r2SCAN+rVV10 run on lone Al adatom on Al(111) strained biaxially by −1.5% finished: shortest distance to an Al atom at the most stable adsorption site = 2.65 Å, adatom height at the lowest-energy site, relative to the outermost atom of the clean surface = 1.98 Å, adatom spin moment magnitude (Hirshfeld) at the preferred adsorption site = 0.00 Bohr magnetons, hcp-hollow energy minus fcc-hollow energy = -0.029 eV
PBEsol ΔSCF on r2SCAN+rVV10 geometries run on bare Ge(100), with buckled dimers (p(2×2)), surface Ge atom (bonded to H and 3 Ge; 0.4 Å below the adsorbate-free surface's top heavy atom) beside the adsorbed product of the step NH3 → NH2* + H* (NH3 dissociates at a bond to H), coverage 0.78 per nm² (remark: a 3p hole stands in for the 3d one; the product may have lower forms) finished: Ge 3d5/2 binding energy (referenced to the vacuum level of the adsorbate-free surface, calibrated to one measured line) = 33.93 eV, Ge 3d5/2 binding energy shift relative to the substrate peak = 0.11 eV
r2SCAN+rVV10//rev-vdW-DF2 run on AlBr2(CH3CH(CH2)CH3) adsorbed on Al-terminated D0₂₃-ZrAl3(110) (remark: the same calculation in rev-vdW-DF2 missed its lab check) finished: E_ads (negative if bound) = -2.26 eV, formation energy w.r.t. Al(s) + HBr(g) + CH4(g) + H2(g) = -1.63 eV
transition-state theory on RPBE run on a single Al adatom at a close-packed step of fcc Co(100) (remark: the same calculation in r2SCAN+rVV10 missed its lab check on barriers) finished: periphery-diffusion hopping rate per path along the foot of the step at 25 °C = 1.9e+07 s⁻¹, periphery-diffusion hopping rate per path along the foot of the step at 100 °C = 2.3e+08 s⁻¹, periphery-diffusion hopping rate per path along the foot of the step at 250 °C = 3.9e+09 s⁻¹, periphery-diffusion hopping rate per path along the foot of the step at 400 °C = 1.9e+10 s⁻¹